TiV2Ru5B2 (P4/mbm) / r2SCAN meta-GGA / cell volume per atom: 12.3 Å³ per atom
LaSb2 (Cmce) / r2SCAN+rVV10 / cell volume per atom: 30.7 Å³ per atom
Zr2CP (P6_3/mmc) / r2SCAN meta-GGA / cell volume per atom: 15.8 Å³ per atom
NaNiInCl6 (P-31c) / r2SCAN+U / cell volume per atom: 23.9 Å³ per atom